First-principles data

methylated amorphous SiO<sub>2</sub> as a model for SiOCH, with 2.8 Si–CH<sub>3</sub> nm⁻² and 1.4 OH nm⁻², reaction O-H* + HfCl4 → O-HfCl3* + HCl, cell footprint 1.45 nm², gas pressure set to 10 Pa
functional: transition-state theory on HSE06-D3(BJ)//r²SCAN+rVV10
remark: not checked against measurements; one patch of a glass that a learned potential made; the slab may have a lower form
activation energy from the local Arrhenius slope for gaseous product desorption at 250 °C: 0.24 eV
log10 k<sub>des</sub> (k<sub>des</sub> in s⁻¹) for the gaseous product at 250 °C: 11.6

amorphous TiO<sub>2</sub> with 4.1×10¹⁴ OH/cm², reaction O-[C3H9Si]* + Ru(EtCp)2 → O-Ru(EtCp)* + [C3H9Si]EtCp (Ru(EtCp)2 = bis(ethylcyclopentadienyl)ruthenium) at a full inhibitor layer of (dimethylamino)trimethylsilane (bound by SiMe3(NMe2) + H* → SiC3H9* + C2H7N; 3.4 per nm²), cell footprint 1.46 nm², gas pressure set to 10 Pa
functional: transition-state theory on HSE06-D3(BJ)//r²SCAN+rVV10
remark: not checked against measurements; one patch of a glass that a learned potential made; with estimated vibrations
activation energy from the local Arrhenius slope for gaseous product desorption at 250 °C: 0.83 eV
log10 k<sub>des</sub> (k<sub>des</sub> in s⁻¹) for the gaseous product at 250 °C: 10.1

amorphous HfO<sub>2</sub> with 6.7×10¹⁴ OH/cm², reaction [C4H9S]* + HfI4 → I* + [C4H9S]HfI3 at a full inhibitor layer of butanethiol (bound by BuSH + OH* → C4H9S* + H2O; 3.3 per nm²), cell footprint 1.19 nm², gas pressure set to 10 Pa
functional: transition-state theory on optB88-vdW//r²SCAN+rVV10
remark: not checked against measurements; in the adsorbed product the ligand only bridges to the surface; one patch of a glass that a learned potential made; with estimated vibrations
activation energy from the local Arrhenius slope for gaseous product desorption at 250 °C: 1.14 eV
log10 k<sub>des</sub> (k<sub>des</sub> in s⁻¹) for the gaseous product at 250 °C: 9.6

amorphous Si3N4 with 4.3 NH2 and 4.3 NH per nm², carrying the product of Mo(PhEt)2 → Mo(PhEt)* + PhEt, reaction Mo(PhEt)* + H2 → Mo(H2)* + PhEt (with further changes of bonds, with the co-reactant's H-H bond parted), cell footprint 1.16 nm², gas pressure set to 10 Pa
functional: transition-state theory on optB88-vdW//r²SCAN+rVV10
remark: not checked against measurements; its edge-sharing tetrahedra may be unusually reactive; one patch of a glass that a learned potential made; other bonds change too; the precursor's own reaction is doubtful; the slab has a lower form
activation energy from the local Arrhenius slope for gaseous product desorption at 250 °C: 0.55 eV
log10 k<sub>des</sub> (k<sub>des</sub> in s⁻¹) for the gaseous product at 250 °C: 12.1

bare Mo(110), reaction [S]* + Mo(CO)6 → [S]Mo(CO)5* + CO at a full inhibitor layer of benzenethiol (bound by PhSH → C6H5* + S* + ½ H2; 2.0 per nm²), 1.54 nm² cell, gas at 10 Pa
functional: transition-state theory on rev-vdW-DF2//r²SCAN+rVV10
remark: not checked against measurements; with estimated vibrations
activation energy from the local Arrhenius slope for gaseous product desorption at 250 °C: 1.45 eV
log10 k<sub>des</sub> (k<sub>des</sub> in s⁻¹) for the gaseous product at 250 °C: 5.0

hydroxylated m-ZrO<sub>2</sub>(-111) surface (4.5 bridging OH/nm²), reaction O-H* + HfI4 → O-HfI3* + HI, cell footprint 1.33 nm², gas pressure set to 10 Pa
functional: transition-state theory on optB88-vdW//r²SCAN+rVV10
remark: not checked against measurements; other bonds change too
activation energy from the local Arrhenius slope for gaseous product desorption at 250 °C: 0.53 eV
log10 k<sub>des</sub> (k<sub>des</sub> in s⁻¹) for the gaseous product at 250 °C: 10.1

amorphous Ta<sub>2</sub>O<sub>5</sub> with 4.7×10¹⁴ OH/cm², reaction O-H* + MoF6 → O-MoF5* + HF, cell footprint 1.27 nm², gas pressure set to 10 Pa
functional: transition-state theory on r²SCAN+rVV10
remark: not checked against measurements; one patch of a glass that a learned potential made; other bonds change too; the slab has a lower form
activation energy from the local Arrhenius slope for gaseous product desorption at 250 °C: 0.49 eV
log₁₀ of the Arrhenius prefactor for desorption of the gaseous reaction product, in s⁻¹, at 250 °C: 15.6
log10 k<sub>des</sub> (k<sub>des</sub> in s⁻¹) for the gaseous product at 250 °C: 10.9

O-terminated TiN(111) with 1 ML O on the sites of the next N layer and H on 1/3 of the O atoms, reaction OH* + H2 → H* + H2O, cell footprint 0.93 nm², gas pressure set to 10 Pa
functional: transition-state theory on r²SCAN+rVV10
remark: not checked against measurements
activation energy from the local Arrhenius slope for gaseous product desorption at 250 °C: 0.55 eV
log₁₀ of the Arrhenius prefactor for desorption of the gaseous reaction product, in s⁻¹, at 250 °C: 15.5
log10 k<sub>des</sub> (k<sub>des</sub> in s⁻¹) for the gaseous product at 250 °C: 10.3

amorphous Al<sub>2</sub>O<sub>3</sub> with 7.2×10¹⁴ OH/cm², reaction O-H* + PCl3 → O-PCl2* + HCl, cell footprint 1.11 nm², gas pressure set to 10 Pa
functional: transition-state theory on HSE06-D3(BJ)//r²SCAN+rVV10
remark: not checked against measurements; one patch of a glass that a learned potential made; other bonds change too; the slab has a lower form
activation energy from the local Arrhenius slope for gaseous product desorption at 250 °C: 0.43 eV
log10 k<sub>des</sub> (k<sub>des</sub> in s⁻¹) for the gaseous product at 250 °C: 10.8